{"formula": "amorphous InGaZnO4", "case": "In atom (bonded to 6 O at 2.09 to 2.29 Å), defect-free, quenched sample 2", "xc": "LAK on r²SCAN geometries", "remark": "such values missed their lab check, which had only other elements; a learned potential made the glass", "indium-115 quadrupolar coupling C_Q [MHz]": 182}